Simulation summary

formula  space group  system  method  remark  result
gas-phase reaction GaMe2(iPr) → GaHMe2 + propene  -  -  CCSD(T)//PBE0-D3(BJ)  the same calculation in ωB97M-V missed its lab check  single-step enthalpy barrier at 298 K 145.1 kJ mol⁻¹
the aqueous cleavage of the Si-O bond of Si(OH)F2-OSiH3 (a cluster model of SiO2) by water (helped by HF)  -  3 further explicit waters, etchant at 1 mol/L, associative path  B3LYP-D4/C-PCM  this method missed its lab check  free energy rise between the two structures that determine the ωB97M-V barrier (25 °C) 56.3 kJ mol⁻¹
substrate-free HfO2 film with a thickness of 8 cation layers, cut parallel to the (010) plane of the polar Pca21 crystal  -  polar axis c, bare  LDA on r²SCAN+rVV10 geometries  not checked against measurements  surface energy γ (mean of both faces) 2.13 J/m^2; energy with respect to the bulk monoclinic (P21/c) phase 486.4 meV per cation; total energy of the corresponding bulk phase relative to the bulk m-phase (P21/c) 48.6 meV per cation; magnitude of the vacuum-level offset between the two faces 0.00 eV
F on N's site in free-standing monolayer h-BN  -  -  rev-vdW-DF2  depends on the cell's size; a lower bound, as the guest's own compounds aren't counted; not checked against measurements  formation energy of the neutral defect under B-rich conditions, with μ_F referenced to F2 gas -0.48 eV; formation energy of the neutral defect under N-rich conditions, with μ_F referenced to F2 gas 2.07 eV
V_O–H complex near the a-SiO2/a-InGaZnO4 interface, model 2  -  3.4 Å into the amorphous InGaZnO4 from interface 2  HISS  one site in one model; includes a wider rearrangement of the stack; a lower structure may be missing; the passivant doesn't stay bonded at the defect; not checked against measurements  E_bind of H (isolated-atom reference, positive = stable against loss of the atom), same charge +2 with and without the atom 2.99 eV
gas-phase dissociation Sn(NMe2)2⁻ → Sn(NMe2)⁻ + NMe2  -  -  ωB97M-V//ωB97X-D3(BJ)  not checked against measurements  dissociation energy (T = 0 K) 2.35 eV
bare Co(0001) versus amorphous SiO2 with 4.1 OH per nm²  -  initial uptake of tricarbonyl(trimethylenemethane)ruthenium after the inhibitor (dimethylamino)trimethylsilane (100 Pa; a layer with a one-molecule gap in each cell wherever it stays), precursor at 10 Pa  transition-state theory on optB88-vdW//r²SCAN+rVV10 (no better than guessing on published processes)  r2SCAN+rVV10 missed its lab check on sticking probabilities; first steps on ideal surfaces, not a film's selectivity; one patch of a glass that a learned potential made; the limits are for a further step that takes 1 s or no time; the reference surface relaxed to a lower form; the slab has a lower form; this approach missed its lab check on selectivity; uptake on Co(0001) may be too high; uptake on SiO2 is rough  lower bound on log10 of the ratio of uptake rates, Co(0001) to SiO2, at 250 °C 13.7; upper limit of the common logarithm of the uptake rate on Co(0001) divided by that on SiO2, 250 °C 15.8
anatase cell of 8 TiO2 units with 1 Ba and 2 Ta occupying Ti positions  -  lowest arrangement found, stress-free, space group P2  r²SCAN+rVV10  not checked against measurements  normalized projection of the VBM onto O atoms 0.98; normalised weight w_Ti at the conduction band edge 0.92
hydroxylated α-cristobalite SiO2(101) with 4.9 single silanols per nm², after adsorption of 4.9 HF per nm²  -  removal of one surface atom as H2O(g), 1.63 nm² cell  r²SCAN+rVV10  not checked against measurements; an upper bound  energy of removal at the most favourable site found, using surface ligands where any are needed 0.65 eV
gaseous WOCl⁺  -  triplet, cation of: chlorooxotungsten  ωB97X-D3(BJ)  -  Hirshfeld charge on W 1.09 e; Hirshfeld charge on O -0.15 e; Hirshfeld charge on Cl 0.06 e; Hirshfeld ρs(W) 1.95; Hirshfeld ρs(O) -0.05; Hirshfeld ρs(Cl) 0.10
rutile TiO2 with 1 Y_Ti and 1 H_i per 16-f.u. cell  -  lowest arrangement found, stress-free, space group P1, the ideal rutile cell's axes a ≤ b  DFT (LDA)  not checked against measurements; the rutile cell can't hold a distortion that may lower it; the cell is polar, so this may be a frozen ferroelectric's response; undoped rutile TiO2 comes out much too soft; includes local shifts around the defects  ionic contribution to the polarization based on formal charges 6.2 μC/cm²
the second transition state in the aqueous cleavage of the Si-N bond of Si(NH2)3-NHSiH3 (a cluster model of silicon nitride) by NH2O⁻  -  3 further explicit waters, etchant at 1 mol/L, associative path; at this point: H transfer  B3LYP-D4/C-PCM  -  silicon–nitrogen separation along the bond to the leaving group 2.009 angstrom; absolute value of the imaginary frequency 943 cm-1
(OH + H)/Si(100)-(2×1) (one pair per dimer, all OH on one side of the row)  -  Cl atom (in Cl3Hf; bonded to Hf; one of 3 alike) of the adsorbed product of the step O-H* + HfCl4 → O-HfCl3* + HCl, coverage 0.85 per nm²  r²SCAN ΔSCF on r²SCAN+rVV10 geometries  its lab check passed, but had no case like this; the product may have lower forms  EB(Cl 2p3/2) (adsorbate-free surface E_vac = 0, calibrated to one experimental line) 203.59 eV
reaction MoCp(CO)2(NO)* → MoCp(CO)(NO)* + CO* on Mo(110) precovered with 1.1 (Cp) per nm²  -  1.75 nm² cell  RPBE//rev-vdW-DF2  it may split as it lands; the barrier may be too high, as the path starts above the reactants' lowest state  transition-state energy relative to the adsorbed reactant 0.55 eV
Al3Zr  I4/mmm  randomly placed Al atoms on Zr sites, D023 structure, 12.0 per 100 lattice sites, or 48% of the Zr sites  r²SCAN on PBEsol geometries  -  density of states at the Fermi level 0.38 states/(eV atom)
AlN (wurtzite), In content 16.7% and Gd content 16.7% of cation sites  -  stress-free, one quasi-random Al32In8Gd8N48 cell, single domain  DFT-PBEsol  not checked against measurements  piezoelectric stress coefficient e33 1.56 C/m²; piezoelectric stress coefficient e31 -0.63 C/m²; piezoelectric stress coefficient e15 -0.43 C/m²; e31,eff of a substrate-clamped thin film -1.28 C/m²
elementary step CNH(ads) → NH(ads) + C(ads) on tetragonal MoSi2(112) with Si termination  -  -  harmonic transition-state theory on rev-vdW-DF2  this method missed its lab check on barriers; the barrier may be too low, as DFT didn't follow the whole path  decadic logarithm of the forward rate coefficient in s⁻¹ at 200 °C 3.1; decadic logarithm of the forward rate coefficient in s⁻¹ at 300 °C 4.9; decadic logarithm of the forward rate coefficient in s⁻¹ at 400 °C 6.2
the reaction Ta(NH)Cl* → TaCl* + NH* on N-terminated ε-TaN(10-11)  -  -  RPBE//rev-vdW-DF2  the saddle has no imaginary mode on a rigid slab  transition-state energy relative to the adsorbed reactant 0.92 eV
H transfer from CH3OH* to hfac* to form Hhfac* and CH3O* on the Rh(111) surface  -  Hhfac: hexafluoroacetylacetone (enol), hfac: hexafluoroacetylacetonate  harmonic transition-state theory on optB88-vdW//rev-vdW-DF2  the same calculation in rev-vdW-DF2 missed its lab check on barriers; no saddle was found on the path  log10 of the site-normalized backward rate constant in s⁻¹ at unit coverages, 300 °C 11.7
Ge-alloyed polar Pca2₁ Hf0.5Zr0.5O2 with Ge on 3.12% of cation sites  -  stress-free, one quasi-random Zr16Hf15GeO64 cell, uniform polarization reversal through the tetragonal structure  HSE06 on r²SCAN+rVV10 geometries  not checked against measurements  activation barrier for ferroelectric switching 33.5 meV per formula unit
gas-phase ion-pair formation e⁻ + RhMeF2 → RhMeF⁺ + F⁻ + e⁻  -  -  r²SCAN-D4//ωB97X-D3(BJ)  not checked against measurements  thermochemical threshold at 0 K 9.81 eV
beta-gallium oxide  #12  Cu on the Ga site, octahedral Ga site, neutral, 2 unpaired electrons  DFT-PBEsol  -  nearest-neighbor Cu–O distance 1.95 angstrom; Cu–O stretching force constant for the nearest O atom 6.0 eV/Å²; d(Cu–O) for the 2nd–3rd nearest O atoms 1.99 angstrom; bond-stretching force constant between copper and each of its 2nd to 3rd closest oxygen atoms 4.5 eV/Å²; Cu–O distance (4th nearest O atom) 2.00 angstrom; Cu–O stretching force constant for the 4th nearest O atom 4.1 eV/Å²
RuO4 adsorbed on unsupported graphene  -  coverage 0.77 per nm², intact  r²SCAN+rVV10  not checked against measurements  adsorption energy (negative if bound) -0.48 eV
titanium disilicide  #63  random distribution of silicon vacancies, 12.1 per 100 lattice sites, or 18% of the Si sites  DFT-PBEsol  -  density 3.85 g/cc; ΔV/V0 vs. the defect-free crystal with equal site count (uncertainty ≥ 0.5 percentage points) -3.3 %
reaction CH3CHF(g) + e⁻ → CH3CH⁺(g, rearranged) + F⁻(g) + e⁻  -  parent molecule: 1-fluoroethyl radical  CCSD(T)//ωB97X-D3(BJ)  not checked against measurements  thermochemical threshold at 0 K 9.20 eV
ferroelectric lithium niobate  -  Y on the Li site, in the growth that favours it most, with chemical potentials relative to the elements of -4.99 eV for Y and -1.75 eV for Li  r²SCAN with HSE06 band edges  not checked against measurements  charge-state +2 formation energy (EF at the VB maximum) -6.61 eV; E_form (EF at midgap) -1.58 eV
the aqueous equilibrium [Ti(OH)4(H2O)2] + C5H8O2 ⇌ [Ti(C5H7O2)(OH)3(H2O)] + 2 H2O  -  ligand, in any protonation state: acetylacetonate  PBE0-D3(BJ)/SMD//B3LYP-D4 with no outer waters  not checked against measurements, and ωB97M-V/SMD's mean absolute error on binding constants is 8.1 log units  log K at 25 °C 10.5
gaseous phenol  -  C atom (bonded to H and 2 C; the highest in binding energy of 3 such; one of 2 alike), isolated molecule  r²SCAN+rVV10  -  carbon–hydrogen bond length 1.08 angstrom; interatomic distance between bonded C atoms 1.39 angstrom
Ga–P bond cleavage in Ga(OH)2(H2O)-PH2 (a cluster model of GaP) by HF in aqueous solution  -  1 further explicit water, etchant at 1 mol/L, a path on which the metal first binds the new group  ωB97M-V/SMD//B3LYP-D4  this method missed its lab check; includes the metal's uptake of water; the metal may hold too few waters  free energy of the pre-reaction complex with respect to the isolated reactants at 25 °C -6.2 kJ mol⁻¹; Gibbs energy change at 25 °C on going from the separated reactants to transition state 1 (Ga-F formation accompanied by 2 H transfers) 26.0 kJ mol⁻¹; Gibbs free energy of the first intermediate (bond intact, new non-water ligand on the metal) relative to the separated reactants at 25 °C -26.1 kJ mol⁻¹; Gibbs energy ΔG at 25 °C of transition state 2 (3 hydrogen transfers) referenced to infinitely separated reactants 43.8 kJ mol⁻¹; relative free energy of the bond-intact second intermediate bearing a new non-aqua ligand on the metal (25 °C, sum of isolated reactants set to zero) -0.9 kJ mol⁻¹; G(product complex) − G(separated reactants) at 25 °C -20.1 kJ mol⁻¹
Ta(NtBu)(NEt2)3 adsorbed on bare bixbyite Y2O3(111)  -  coverage 0.52 per nm², intact  r²SCAN+rVV10  -  net charge of the adsorbed species by Bader partitioning -0.16 e; ΔE_vac on adsorption -0.32 eV
W(110) whose terrace holds 5.3 Cl atoms per nm²  -  etch step *WO2Cl + *Cl → WO2Cl2(g) (the W is an adatom, and takes Cl from the terrace), 1.13 nm² cell  transition-state theory on r²SCAN+rVV10  not checked against measurements; a higher saddle may lie on the way; the products lie above the transition state  base-10 logarithm of the rate constant over the barrier, in s⁻¹, at 25 °C -6.3; base-10 logarithm of the rate constant over the barrier, in s⁻¹, at 250 °C 1.7; base-10 logarithm of the rate constant over the barrier, in s⁻¹, at 600 °C 6.0
bare Ir(111) slab  -  surface Ir atom (bonded to 9 Ir, and to 2 C of the adsorbate; 0.2 Å above the adsorbate-free surface's top heavy atom) beside intact adsorbed acetylacetone (enol), coverage 0.98 per nm²  PBEsol ΔSCF on r²SCAN+rVV10 geometries  its lab check passed, but had no case like this  Ir 4f7/2 BE (vs. EF, one-point calibration to experiment) 60.66 eV; Ir 4f7/2 chemical shift referenced to the substrate's own Ir 4f7/2 line -0.15 eV